Simulation summary

Q: What does r2SCAN meta-GGA give for Cr₃Co (Pm-3n) (ε_[001] = -0.8%, uniaxial)?
A: The magnetic moment per atom is 0.69 μB/atom.